Calculated properties

olivine-type InLiGeO4 | r2SCAN shifted to the HSE06 gap | onset of direct absorption at 1 per μm: 4.50 eV | calculated onset above band gap: 0.24 eV | onset of direct absorption at 10 per μm: 5.32 eV | direct absorption at 589 nm: 0.00 per μm | efficiency of an ideal solar cell 0.5 μm thick by direct absorption: 0.0 %